First-principles data

germanium-I, vacancy neighboring an Al substitutional, at the measured lattice, charge -3, atom: Ge with 3 Ge at 2.46 to 2.53 Å and 1 Al at 2.72 Å, 2.2 Å from the defect; r2SCAN ΔSCF (remark: such values missed their lab check; one k-point can split like atoms by about 0.3 eV); E_B(Ge 2p) − E_B(Ge 2p, perfect crystal): -1.00 eV; Ge 2p BE shift due to initial-state effects, relative to the perfect lattice: -0.96 eV; final-state contribution to the Ge 2p core-level shift relative to the perfect crystal: -0.04 eV